Simulation summary

Compound, Space group, Method, Average DOS within approximately ±0.4 eV of the Fermi level [states/eV per atom]
As3 Au5 Ba2, "P-4m2, no. 115", r2SCAN-L, 0.309
Ca1 Ga4 Ti2, "I4/mmm, no. 139", DFT (LDA), 0.683